Calculations on a nanosheet of SSeSnZn (P3m1, trigonal) (1 layer) with TASK (remark: doubtful) yield an ionization potential of 5.86 eV.